Simulation summary

Mg$_{2}$(BO$_{3}$)F(1 1 0) (space group Pnma) was studied in r²SCAN, where its surface energy σ equals 1.04 J/m2.
Within r²SCAN, Sc$_{2}$SiSe(0 1 0) (space group Cmcm) is found to have a surface energy σ of 0.31 J/m2.
Within r²SCAN, Cu$_{2}$Al$_{2}$TeSe$_{3}$(2 0 $\bar{1}$) (space group C2) is found to have a surface energy σ of 0.43 J/m2.
The (100) surface of Li5PSe4Cl2 (space group Amm2) was studied in r²SCAN+rVV10, where its surface energy σ equals 0.37 J/m2.
sillenite-type Bi$_{12}$AlO$_{20}$(2 1 0) was studied in r²SCAN+rVV10, where its surface energy σ equals 0.77 J/m2.
Within r²SCAN+rVV10, MgHgCd$_{2}$Te$_{4}$(1 0 2) (space group I$\bar{4}$2m) is found to have a surface energy σ of 0.37 J/m2.
Within r²SCAN, the (001) surface of Ti5VC3 (space group C2/m) is found to have a surface energy σ of 2.73 J/m2.
Within r²SCAN+rVV10, Sr$_{5}$Sn$_{2}$P$_{6}$(1 1 0) (space group Pbam) is found to have a surface energy σ of 0.90 J/m2.
Within r²SCAN, Hf$_{4}$MoIr$_{3}$(1 0 0) (space group I4/mmm) is found to have a surface energy σ of 2.17 J/m2.
LuRu$_{6}$P$_{4}$(30$\bar{3}$1) (space group P$\bar{6}$m2) was studied in r²SCAN, where its surface energy σ equals 2.22 J/m2.
half-Heusler TiNiSb(1 0 0) (ISPIN = 1) was studied in GGA-PBEsol, where its surface energy σ equals 1.52 J/m2.
Within r²SCAN, Hf$_{8}$Ni$_{4}$N(0 1 3) (space group Imma) (ISPIN = 1) is found to have a surface energy σ of 2.22 J/m2.
Tm$_{3}$MgRh$_{4}$(11$\bar{2}$0) (space group R$\bar{3}$m) was studied in r²SCAN, where its surface energy σ equals 1.61 J/m2.
Within r²SCAN, scheelite-type BaWO$_{4}$(0 0 1) (space group I4$_{1}$/a) is found to have a surface energy σ of 0.45 J/m2.
Sc$_{6}$Co$_{5}$(0 0 1) (space group Immm) was studied in r²SCAN, where its surface energy σ equals 1.52 J/m2.
Within r²SCAN, MgFeGaO$_{4}$(1 1 0) (space group Imma) is found to have a surface energy σ of 1.27 J/m2.